Simulation summary

formula, symmetry, system, functional, remark, result
decomposition of adsorbed CH₃NCH₂ to adsorbed CH₃N and adsorbed CH₂ on Co/Si-terminated CoSi₂(110), -, -, r2SCAN+rVV10//rev-vdW-DF2, not checked against measurements, reaction energy (each species adsorbed separately) -0.89 eV
"ZrN(100) surface carrying 1.2 adsorbed chlorine atoms per nm², with no adsorbates beforehand", -, "reaction HCl(g) → Cl(surface) + 1/2 H2(g), 0.84 nm² cell", rev-vdW-DF2//r2SCAN+rVV10, not checked against measurements, mean reaction energy (from zero up to this coverage) -2.29 eV
protonolysis reaction YCl₃(g) + H₂O₂(g) → Y(OOH)Cl₂(g) + HCl(g), -, -, ωB97X-D3(BJ), -, Y-O distance (new bond in the first product) 2.11 Å; Y-O Mayer bond order (new bond in the first product) 1.11; Hirshfeld charge on the Y in the first product 0.85 e; H-Cl distance (new bond in the second product) 1.28 Å; H-Cl Mayer bond order (new bond in the second product) 0.99
β-ZrF₄(100) with one additional formula unit of ZrF₄, -, "reaction Zr(CH3COO)4* → Zr(CH3COO)4(g) at the added Zr atom (originally bonded to 6 F), 1.54 nm² cell", RPBE//r2SCAN+rVV10, not checked against measurements; a state may be metastable, desorption energy of the etch product -0.18 eV
adsorbate-free Cu (111) facet, -, "N atom (in NH2; bonded to 2 H, and to 2 Cu of the surface) of the adsorbed product of the step NH3 → NH2* + H* (NH3 dissociates at a bond to H), coverage 1.14 per nm²", PBEsol ΔSCF on r2SCAN+rVV10 geometries, the product may have lower forms, "core-level N 1s binding energy (from the Fermi level, calibrated to one measured line) 397.65 eV"
N on C's site with added H near the interface of nitrided SiO2 on the polar faces of 4H-SiC, -, "1.4 Å into the 4H-SiC from interface 1, the Si face, (0001), of 4H-SiC against nitrided SiO2", hybrid DFT (HSE06), one site in one model; shallow levels aren't counted; its depth differs with its charge, stable charge with the Fermi level at the VBM of 4H-SiC 2 e; stable charge with the Fermi level at the CBM of 4H-SiC 0.00 e
gaseous SbPhCl2, -, name: dichloro(phenyl)antimony, G0W0@ωB97X-D3(BJ)//ωB97X-D3(BJ), not checked against measurements, "binding energy of occupied level 2 (counted from the highest, with levels of like energy grouped) 9.7 eV; binding energy of occupied level 3 (counted from the highest, with levels of like energy grouped) 11.3 eV; binding energy of occupied level 4 (counted from the highest, with levels of like energy grouped) 11.6 eV; binding energy of occupied level 5 (counted from the highest, with levels of like energy grouped) 12.2 eV; binding energy of occupied level 6 (counted from the highest, with levels of like energy grouped) 12.6 eV; binding energy of occupied level 7 (counted from the highest, with levels of like energy grouped) 12.6 eV"
one Pt adatom at the triangular-microfaceted B step of the Ru(0001) surface, -, -, transition-state theory on RPBE with PBEsol's prefactor, "the same calculation in r2SCAN+rVV10 missed its lab check on barriers; the prefactor is assumed, and may be tenfold off", rate per path of descending the step by exchange (25 °C) 0.0022 s⁻¹; rate per path of descending the step by exchange (100 °C) 2.3 s⁻¹; rate per path of descending the step by exchange (250 °C) 6000 s⁻¹; rate per path of descending the step by exchange (400 °C) 470000 s⁻¹
"hydroxylated m-HfO₂(1̄11) (2.3 terminal OH, 2.3 bridging OH and 2.3 H₂O per nm²)", -, "reaction O-H* + Ta(NMe2)5 → O-Ta(NMe2)4* + HNMe2 (first ligand exchange), 1.31 nm² cell", ωB97M-V//r2SCAN+rVV10, r2SCAN+rVV10 missed its lab check on barriers, activation barrier (from the adsorbed state) 0.11 eV; transition-state energy (relative to the separated reactants) -0.91 eV; reverse barrier (from the adsorbed products) 0.57 eV
decomposition of surface-bound SiCl₄ to surface-bound SiCl₃ and Cl on Si-terminated IrSi(011) (b < a < c) bearing an Ir precoverage of 19.1 per nm², -, 1.57 nm² cell, harmonic transition-state theory on r2SCAN+rVV10//rev-vdW-DF2, "the same calculation in rev-vdW-DF2 missed its lab check on clean surfaces' barriers; the surface itself rearranges; may be too fast, as any rise to the separated fragments isn't counted", log10 of the forward rate constant in s⁻¹ (200 °C) 9.8; log10 of the forward rate constant in s⁻¹ (300 °C) 10.2; log10 of the forward rate constant in s⁻¹ (400 °C) 10.5
β-Si3N4, P63/m, "Al on Si's site, neutral, 1 unpaired electron, 1e20 defects/cm³, averaged over directions", r2SCAN + T-matrix and Boltzmann transport, this method missed its lab check; leaves out scattering by the defect's spin or reorientation; this method makes the pure crystal's conductivity far too high; sensitive to a small gap between the defect's levels, added thermal resistivity at 300 K 3.2 m K/kW
"In-Ga-Zn oxide (amorphous, 2:1:3 metal atomic ratio)", -, "O atom (bonded to 2 In, 1 Ga and 1 Zn; 3.13 Å from the defect) at an O vacancy holding one H (charge -1; as H on metal; the missing O was bonded to 1 In, 1 Ga and 1 Zn; nearest metals Zn at 1.7 Å, Ga at 1.7 Å, In at 2.3 Å, In at 2.8 Å and Zn at 3.2 Å)", LAK on r2SCAN geometries, "such values missed their lab check; a learned potential made the glass; it may ionize in a larger cell; metals trap two of the electrons, and in HSE06 such forms are almost never as stable as charge +1", quadrupole coupling C_Q of ¹⁷O -1.54 MHz
amorphous HfO2 on monolayer MoS2, -, O atom (bonded to 1 O at 1.46 Å and 2 Hf at 2.25 to 2.26 Å; 0.0 Å from the defect's centre; 1.5 Å into the amorphous HfO2 from the interface) at an O dangling bond (backed by three Hf) (charge +1; 1.5 Å into the amorphous HfO2 from the interface) in a stack, HSE06 ΔSCF on HSE06+D3(BJ) geometries, atoms' shifts narrowly missed their lab check; one small model of the interface; the defect has rebonded away from its first site, core-level O 1s binding-energy shift (relative to the mean line inside the amorphous HfO2 without the defect) 2.81 eV
monoclinic ZrO2, P21/c, "Pd migration by the interstitial mechanism, path: the lowest for long-range travel within one plane, charge +2", DFT-PBEsol, not checked against measurements, migration barrier 3.48 eV; migration volume (positive if pressure raises the barrier) 15.1 Å³; slope of the migration barrier with tensile biaxial strain in the (001) plane 159 meV/%; slope of the migration barrier with tensile strain under uniaxial stress along [100] -51 meV/%
"metal–ferroelectric–metal stack (P4mm PbZr₀.₅Ti₀.₅O₃ (001) film, IrO₂ (101) electrodes with O termination, short-circuited)", -, "11 cation planes thick, ending in PbO, ordered alloy, rutile IrO2 strained to fit the film, single domain, planes counted from the interface that the polarization points away from", r2SCAN+rVV10, not checked against measurements; the electrode is strained by up to 5.9%; an interface reacted, density of states at the Fermi level in cation plane 1 0.20 per eV per cation; density of states at the Fermi level in cation plane 2 0.016 per eV per cation; density of states at the Fermi level in cation plane 3 0.0037 per eV per cation; density of states at the Fermi level in cation plane 4 0.00049 per eV per cation; density of states at the Fermi level in cation plane 5 0.00013 per eV per cation; density of states at the Fermi level in cation plane 6 2.6e-05 per eV per cation
rock salt GaN with As on 2.08% of the anion sites, -, "stress-free, Ga48N47As cell", r2SCAN+rVV10, -, mean Bader charge of Ga 1.74 e; mean Bader charge of N -1.75 e; mean Bader charge of As -1.02 e
CoCl₂(101̄4) with one added CoCl₂ unit, -, "ligand transfer Cl* + Hhfac → hfac* + HCl, which hands hfac to the added Co atom (originally bonded to 4 Cl), 1.49 nm² cell", r2SCAN+rVV10, not checked against measurements, "adsorption energy before reaction (negative if bound) -1.19 eV; reaction energy (from the separated reactants to the separated products) -0.72 eV; reaction energy (from the separated reactants to the adsorbed products, before desorption) -1.00 eV; desorption energy of the gaseous product 0.28 eV"
(100) silicon with a 2×1 dimer reconstruction and every dimer atom singly Br-terminated, -, "etch step (*Si)2(*SiBr)SiBr + Cl2(g) → (*Si)2SiBrCl + *SiBrCl (Cl2 breaking the Si-Si dimer bond), 1.18 nm² cell", transition-state theory on r2SCAN+rVV10, this method missed its lab check on barriers; a lower path may exist, "log10 of the rate of crossing the barrier in s⁻¹ (from the gas at 1 Torr, per free site, 25 °C) -10.9; log10 of the rate of crossing the barrier in s⁻¹ (from the gas at 1 Torr, per free site, 250 °C) -5.1; log10 of the rate of crossing the barrier in s⁻¹ (from the gas at 1 Torr, per free site, 600 °C) -1.9; log10 of the rate constant of crossing the barrier in s⁻¹ (from the adsorbed state, 25 °C) -4.3; log10 of the rate constant of crossing the barrier in s⁻¹ (from the adsorbed state, 250 °C) 2.6"
outward F diffusion at TiSi(210) (Si/Ti termination), -, "axes b < c < a, the most weakly bound atom of an adsorbed layer of 10.3 F atoms/nm² (10 per cell), with the others left on the surface, from its most stable site up to 2.15 Å deep to that on the surface", BEEF-vdW on rescaled rev-vdW-DF2 geometries, "not checked against measurements; metastable, as a structure with a displaced host atom lies over 1 eV lower; not the effective barrier, as the route passes a lower minimum that would trap the atom", energy of the saddle point relative to the starting site (without zero-point energy) 0.06 eV
In-Zn-O in the amorphous phase (In:Zn at. ratio 2:1), -, "O atom (neighbours Zn at 1.92 Å (which has 3 O), In at 2.06 Å (6 O), In at 2.09 Å (4 O); 2.63 Å from the defect) at an O vacancy (charge +2; the missing O was bonded to 3 In; nearest metals In at 2.4 Å, In at 2.5 Å, Zn at 2.8 Å, In at 3.2 Å and In at 3.4 Å), 1 eV broadening, energy scale calibrated to ZnO's measured peak", r2SCAN with a full core hole, such values missed their lab check; a learned potential made the glass, onset of the O K-edge absorption (where the cross-section reaches 0.25 Mb) 531.27 eV; centroid of the O K-edge absorption (over 528 to 548 eV) 538.20 eV; peak energy of the O K-edge absorption (1st of 3 peaks) 533.1 eV; peak energy of the O K-edge absorption (2nd of 3 peaks) 536.1 eV; peak energy of the O K-edge absorption (3rd of 3 peaks) 540.7 eV
"In-Ga-Zn oxide (amorphous, 1:3:2 metal atomic ratio)", -, "O atom (neighbours Ga at 1.86 Å (which has 5 O), In at 2.03 Å (5 O), In at 2.20 Å (6 O)), defect-free, quenched sample 5, 1 eV broadening, energy scale calibrated to ZnO's measured peak", LAK with a full core hole on r2SCAN geometries, not checked against measurements; a learned potential made the glass, peak cross-section of the O K-edge absorption (1st of 3 peaks) 0.86 Mb; peak cross-section of the O K-edge absorption (2nd of 3 peaks) 0.82 Mb; peak cross-section of the O K-edge absorption (3rd of 3 peaks) 0.55 Mb
bare Ir(111), -, "band of the C-C stretch of CH bonded to two C and Ru (the higher in wavenumber of 2 such; 2 modes per cell) at the reacting site after the step RuCp2 → Ru(C5H5)* + C5H5*, 1.0 nm² cell", r2SCAN+rVV10, the product may have lower forms, mean length of the stretching bonds 1.426 Å; Cartesian force constant between the bond's two atoms (along the bond) 28.0 eV/Å²
vapor-phase reaction between the acetylacetonato complex Cu(acac) and NH₃ yielding CuH(acac)(NH₂), -, acac: acetylacetonate, ωB97M-V//ωB97X-D3(BJ), "this method missed its lab check on transition metals' reaction enthalpies; a species has a lower, rearranged form; a species is a high-lying triplet, not what would really form", reaction enthalpy at 298 K 218.5 kJ/mol; Gibbs energy of reaction at 100 °C and 1 bar 263.2 kJ/mol; Gibbs energy of reaction at 200 °C and 1 bar 275.2 kJ/mol; Gibbs energy of reaction at 300 °C and 1 bar 286.9 kJ/mol; Gibbs energy of reaction at 400 °C and 1 bar 298.2 kJ/mol
"In-Ga-Zn oxide (amorphous, 3:1:1 metal atomic ratio)", -, "O atom (bonded to 3 In; to 4 In without the defect; 2.21 Å from the defect) at an O vacancy (charge +2; the missing O was bonded to 1 In, 1 Ga and 1 Zn; nearest metals In at 2.1 Å, Ga at 2.1 Å, Zn at 2.4 Å, In at 3.2 Å and Ga at 3.3 Å)", DFT (r2SCAN), "not checked against measurements; a learned potential made the glass; without the cell's charged background, about 0.2 eV higher per unit of positive charge; with the core hole its sign may differ", initial-state O 1s binding-energy shift (relative to its element's mean in the defect-free film) 0.05 eV; initial-state O 1s binding-energy shift (relative to the same atom without the defect) 0.04 eV